formula; case; method; mean nearest-neighbour (NN) spacing [Å]; vertical height h between the lowest and highest atoms [Å]; unit-cell edge length a [Å]; b [Å]; average distance from the Nb site to its 6 nearest neighbors [Å]
Sn₂NbS₆; 2D sheet; r²SCAN; 2.512; 2.986; 3.571; 19.38; 2.497